First-principles data

[HSE06] polar orthorhombic HfO2 [Pca21], Ta-on-Hf substitution, charge 0, spin 1/2, about C1 symmetry, nucleus: O with 3 Hf at 2.03 to 2.14 Å, 3.47 Å from the atom with the most spin (remark: the electron may be partly the host's own): oxygen-17 hyperfine interaction tensor eigenvalue closest to zero = -5.08 MHz, intermediate-magnitude principal value of the ¹⁷O hyperfine tensor = -5.11 MHz, oxygen-17 hyperfine interaction tensor eigenvalue farthest from zero = -7.94 MHz, core spin-polarisation contribution to A_iso(¹⁷O) = 0.51 MHz
[HSE06] MgO [Fm-3m], B-on-Mg substitution neighboring an O vacancy, charge 0, spin 1/2, about Cs symmetry, nucleus: O with 6 Mg at 2.09 to 2.18 Å, 4.55 Å from the atom with the most spin, mean of 2 alike: oxygen-17 hyperfine interaction tensor eigenvalue closest to zero = -13.7 MHz, intermediate-magnitude principal value of the ¹⁷O hyperfine tensor = -13.8 MHz, oxygen-17 hyperfine interaction tensor eigenvalue farthest from zero = -18.3 MHz, core spin-polarisation contribution to A_iso(¹⁷O) = 0.89 MHz
[HSE06] baddeleyite (ZrO2), Ga-on-Zr substitution, charge +1, spin 1, about C1 symmetry, nucleus: O with 2 Zr at 2.06 to 2.11 Å and 1 O at 2.32 Å, 3.04 Å from the atom with the most spin (remark: a lower, rearranged state exists): oxygen-17 hyperfine interaction tensor eigenvalue closest to zero = 30.6 MHz, intermediate-magnitude principal value of the ¹⁷O hyperfine tensor = 32.0 MHz, oxygen-17 hyperfine interaction tensor eigenvalue farthest from zero = -130 MHz, core spin-polarisation contribution to A_iso(¹⁷O) = 46.5 MHz
[HSE06] alpha-Al2O3 [R-3c], C-on-O substitution neighboring a Ga-on-Al substitution, charge +3, spin 1/2, about C1 symmetry, nucleus: O with 3 Al at 1.82 to 1.96 Å and 1 Ga at 1.91 Å, 2.69 Å from the atom with the most spin: oxygen-17 hyperfine interaction tensor eigenvalue closest to zero = -5.87 MHz, intermediate-magnitude principal value of the ¹⁷O hyperfine tensor = -6.11 MHz, oxygen-17 hyperfine interaction tensor eigenvalue farthest from zero = -25.3 MHz, core spin-polarisation contribution to A_iso(¹⁷O) = 5.02 MHz
[HSE06] HfZrO4 [Pc], C-on-O substitution neighboring a C-on-O substitution, polar orthorhombic phase, Hf and Zr in alternate (001) planes, charge -1, spin 1/2, on the O site with 2 Hf and 2 Zr at a mean 2.19 Å and the O site with 2 Hf and 2 Zr at a mean 2.19 Å, about C1 symmetry, nucleus: O with 2 Hf at 2.06 to 2.13 Å and 1 Zr at 2.16 Å, 4.56 Å from the atom with the most spin (remark: this charge is never the stable one): oxygen-17 hyperfine interaction tensor eigenvalue closest to zero = -5.29 MHz, intermediate-magnitude principal value of the ¹⁷O hyperfine tensor = -5.37 MHz, oxygen-17 hyperfine interaction tensor eigenvalue farthest from zero = -8.94 MHz, core spin-polarisation contribution to A_iso(¹⁷O) = 0.85 MHz
[HSE06] B4 ZnO, Cu-on-Zn substitution neighboring a Mg-on-Zn substitution, charge +1, spin 1, about C1 symmetry, nucleus: O with 1 Cu at 1.89 Å, 1 Mg at 1.97 Å and 2 Zn at 2.03 to 2.04 Å, 1.89 Å from the atom with the most spin: oxygen-17 hyperfine interaction tensor eigenvalue closest to zero = 2.43 MHz, intermediate-magnitude principal value of the ¹⁷O hyperfine tensor = -6.19 MHz, oxygen-17 hyperfine interaction tensor eigenvalue farthest from zero = -31.4 MHz, core spin-polarisation contribution to A_iso(¹⁷O) = 11.6 MHz
[HSE06] rutile GeO2 [P42/mnm], Mn on Ge's site, charge 0, spin 3/2, about D2h symmetry, nucleus: O with 3 Ge at 1.87 to 1.91 Å, 3.45 Å from the atom with the most spin, mean of 4 alike: oxygen-17 hyperfine interaction tensor eigenvalue closest to zero = -0.92 MHz, intermediate-magnitude principal value of the ¹⁷O hyperfine tensor = -1.05 MHz, oxygen-17 hyperfine interaction tensor eigenvalue farthest from zero = -2.02 MHz, core spin-polarisation contribution to A_iso(¹⁷O) = 0.14 MHz
[HSE06] cubic Y2O3 [Ia-3], interstitial O neighboring interstitial O, charge +1, spin 1/2, about C1 symmetry, nucleus: O with 4 Y at 2.22 to 2.35 Å, 2.95 Å from the atom with the most spin: oxygen-17 hyperfine interaction tensor eigenvalue closest to zero = 0.53 MHz, intermediate-magnitude principal value of the ¹⁷O hyperfine tensor = 0.61 MHz, oxygen-17 hyperfine interaction tensor eigenvalue farthest from zero = -8.00 MHz, core spin-polarisation contribution to A_iso(¹⁷O) = 2.24 MHz
[HSE06] alpha-quartz SiO2, N-on-O substitution neighboring a Zr-on-Si substitution, charge +2, spin 1/2, about C1 symmetry, nucleus: O with 1 Si at 1.63 Å and 1 Zr at 1.91 Å, 2.76 Å from the atom with the most spin: oxygen-17 hyperfine interaction tensor eigenvalue closest to zero = -1.44 MHz, intermediate-magnitude principal value of the ¹⁷O hyperfine tensor = -1.98 MHz, oxygen-17 hyperfine interaction tensor eigenvalue farthest from zero = -11.2 MHz, core spin-polarisation contribution to A_iso(¹⁷O) = 2.57 MHz
[HSE06] rutile TiO2 [P42/mnm], Al on Ti's site next to Ga on Ti's site, charge -1, spin 1/2, about C1 symmetry, nucleus: O with 2 Ti at 1.89 to 1.99 Å and 1 Al at 1.94 Å, 2.69 Å from the atom with the most spin, mean of 2 alike (remark: this charge is never the stable one): oxygen-17 hyperfine interaction tensor eigenvalue closest to zero = -1.57 MHz, intermediate-magnitude principal value of the ¹⁷O hyperfine tensor = -1.78 MHz, oxygen-17 hyperfine interaction tensor eigenvalue farthest from zero = -15.7 MHz, core spin-polarisation contribution to A_iso(¹⁷O) = 3.75 MHz
[HSE06] monoclinic Ga2O3, Be-on-Ga substitution neighboring a Hf-on-Ga substitution, charge +1, spin 1/2, on the Ga site with 4 O at a mean 1.84 Å and the Ga site with 6 O at a mean 2.00 Å, about C1 symmetry, nucleus: O with 1 Be at 1.61 Å and 2 Ga at 1.83 to 1.95 Å, 2.67 Å from the atom with the most spin: oxygen-17 hyperfine interaction tensor eigenvalue closest to zero = 1.14 MHz, intermediate-magnitude principal value of the ¹⁷O hyperfine tensor = 1.34 MHz, oxygen-17 hyperfine interaction tensor eigenvalue farthest from zero = -10.5 MHz, core spin-polarisation contribution to A_iso(¹⁷O) = 3.03 MHz